{"compound": "Y2MnSe3S", "space_group": "R-3m", "method": "PBEsol+DMFT", "largest lasting magnetic moment of any d shell in the paramagnetic regime [μ_B]": 4.770, "maximum equal-time d-shell moment [μ_B]": 4.794}
{"compound": "tetragonal KNaSmNbO₅", "space_group": "P4/nmm, no. 129", "system": "neutral samarium-site vacancy (VSm), 36-atom cell, from the pure elements", "method": "PET-OMat-S (machine-learned potential)", "formation energy E_f [eV]": 12.44}
{"compound": "A15 Fe", "system": "(001) slab, 7.2 Å film", "method": "DFT-r2SCAN", "calculated VBM–CBM gap [eV]": 0.00, "experiment": "bulk Fe (Im-3m): band gap = 0 eV (a metal, no gap)"}
{"compound": "Ta3W4Mo2", "space_group": "P-3m1", "system": "neutral Mo vacancy, 36-atom cell, from the pure elements", "method": "DFT-PBEsol", "formation energy E_f [eV]": 5.17}
{"compound": "hexagonal Ca₆Pd₂Ge", "space_group": "P6̄2m, no. 189", "system": "(101̄0) slab, 13.4 Å film", "method": "optB88-vdW", "remark": "doubtful: it includes the strain energy of another functional's geometry", "surface energy γ [J m-2]": 0.64}
{"compound": "rhombohedral Co₃Ag₂PdSb₆", "space_group": "R3̄, no. 148", "method": "optB86b-vdW", "calculated VBM–CBM gap [eV]": 0.00}
{"compound": "TaNbCo5Ni", "space_group": "P4/mmm", "system": "Cu substituting for Co (next to 8 Co and 4 Nb), 1 in 20", "method": "r2SCAN+rVV10", "average DOS within approximately ±0.4 eV of the Fermi level [states/eV per atom]": 0.418, "degree of spin polarisation around EF [%]": -61.06, "net spin magnetization integrated over the cell [μ_B]": 8.795, "max. atomic spin moment ms [μ_B]": 0.840}
{"compound": "Rb2NiBr5", "space_group": "I4mm", "method": "MACE-MPA-0 (machine-learned potential)", "compression modulus [GPa]": 9}